DFT results

Within LDA, 2H beta-gallium selenide (strained +1.12% in shear between [1-100] and [0001]) (remark: doubtful) is found to have a CBM effective mass of 0.10 m_e. Measurements on unstrained GaSe (hexagonal, P63/mmc) find an electron mass of 0.5 m_e (in the basal plane).
Within MACE-MPA-0 (machine-learned potential), NbPt2SeTe5 (P3m1, No. 156) (remark: doubtful: it includes the strain energy of another functional's geometry) is found to have a heat of formation of -0.40 eV per atom.
Within PBEsol, titanium orthosilicate (TiSiO4) (Fmmm, No. 69) is found to have an average volume per atom of 21.1 Å3/atom.
Within r2SCAN, ScAl3O6 (Cm, No. 8) is found to have an average volume per atom of 10.3 Å3/atom.
Within PW91, HfTaC2 (R-3m, No. 166) is found to have an average volume per atom of 11.9 Å3/atom.
InGaScAlO6 (Cm, No. 8) (under biaxial strain of +2.4% in the (001) plane) was studied in MACE-MPA-0 (machine-learned potential), where its average volume per atom equals 12.6 Å3/atom.
Within bond-order (force field), CdZnTe2 (P-4m2) (-1% biaxial strain in the (001) plane) is found to have an average volume per atom of 30.4 Å3/atom.
Within LDA (VWN), HfZrS4 (P-3m1, No. 164) (under uniaxial strain of -1.6% in the [1-100] direction) is found to have a CBM effective mass of 0.48 m_e.